First-principles data

Compound  Space group  Case  Method  Remark  E_form [eV per atom]
Sn2SiGe  P63mc  -  OFR2  doubtful: it includes the strain energy of another functional's geometry  0.1
half-Heusler ZrNiGe  No. 216  -  rVV10  doubtful: it includes the strain energy of another functional's geometry  -0.7
Al5InN5As  Cm  -  MACE-MPA-0 (machine-learned potential)  -  -0.9
CoC4N2H8O4  No. 12  two-dimensional structure, 1 layer  SOGGA  doubtful: it includes the strain energy of another functional's geometry  -0.5
AgInSn2  No. 123  -  optB88-vdW  doubtful: it includes the strain energy of another functional's geometry  0.1
La4PoTe3  No. 221  -  HSE06  -  -1.7
Ti2NbSn  No. 63  -  HSE06  doubtful: it includes the strain energy of another functional's geometry  -0.4
BaSbO3  C2/m  -  r²SCAN+rVV10  doubtful: it includes the strain energy of another functional's geometry  -2.3